- La2MgSnO6 (space group P2_1/c, monoclinic): hybrid DFT (HSE06) calculated band gap 5.8 eV
- CaAg8Cd3Zn12Ga8S32 (space group P1, triclinic): r²SCANh calculated band gap 2.7 eV
- Sb4Te2Se (space group R-3m, rhombohedral): hybrid DFT (HSE06) calculated band gap 0.0 eV
- CrSnSbO6 (space group P4_2nm, tetragonal): hybrid DFT (HSE06) calculated band gap 3.7 eV
- CaGa2Te4 (space group Cccm, orthorhombic): hybrid DFT (HSE06) calculated band gap 0.9 eV
- BiSc7In8Se16 (space group C2/m): HSEsol (remark: without spin-orbit coupling) calculated band gap 0.2 eV
- TlCaI3 (space group Cmcm, orthorhombic): DFT (r2SCAN) calculated band gap 3.8 eV
- AgCd2AlS4 (space group I-42m, tetragonal): r²SCAN+rVV10 calculated band gap 1.8 eV
- 3R-CuInO2: hybrid DFT (HSE06) calculated band gap 1.7 eV
- NaScSi2O6 (space group C2/c, monoclinic): an optimally tuned hybrid calculated band gap 8.9 eV
- corundum-type Mg4Nb2O9: hybrid DFT (HSE06) calculated band gap 5.0 eV
- stannite-type Cu2ZnGeS4: DD-r²SCANH with spin-orbit coupling calculated band gap 1.6 eV; vs measured: band gap = 2.25 eV (stannite, 300 K, direct)
- Pr2AsSe (space group R-3m, rhombohedral), no spin: DFT (r2SCAN) (remark: 4f levels left out) calculated band gap 0.0 eV
- hexagonal Co2Ge (space group P63/mmc): DFT (r2SCAN) calculated band gap 0.0 eV; vs measured: band gap = 0 eV (hexagonal, metallic, no gap)
- CuGa2AsS2 (space group I-4m2, tetragonal): DD-r²SCANH with spin-orbit coupling calculated band gap 1.1 eV
- BiGeTe3 (space group R-3, rhombohedral): HSE06+D3 calculated band gap 0.6 eV
- K2Hg7 (space group P-3m1, trigonal): r²SCAN+rVV10 calculated band gap 0.0 eV
- BiInO3 (space group Pna2_1, orthorhombic): G0W0 with spin-orbit coupling calculated band gap 4.0 eV
- Ti2NbPd (space group P4/mmm): r²SCAN+rVV10 calculated band gap 0.0 eV
- Mn2NbS6 (space group C2/m, monoclinic): hybrid DFT (HSE06) calculated band gap 0.0 eV
- MgZr63 (space group Im-3m, cubic): DFT (PBEsol) calculated band gap 0.0 eV
- zircon-type LuAsO4: DD-r²SCANH with spin-orbit coupling calculated band gap 7.6 eV
- SrZnBi2 (space group I4/mmm, tetragonal): revTPSS calculated band gap 0.0 eV
- BiOS (space group I4/mmm, tetragonal): DD-r²SCANH with spin-orbit coupling calculated band gap 1.0 eV